Computed values

2H-WSe2 (P63/mmc) with N on 2.08% of the Se sites (6.7×10²⁰ cm⁻³), bulk layered crystal, periodic array of neutral dopants, at the undoped r2SCAN+rVV10 lattice, site symmetry 3m by r2SCAN+rVV10 (remark: not checked against measurements) => avg. NN bond length at the N atom 2.011 Å, displacement Δr of N relative to the host lattice site 0.74 Å, magnetic moment per dopant atom 0.31 μB, mean NN distance dNN of the replaced atom (undoped host) 2.533 Å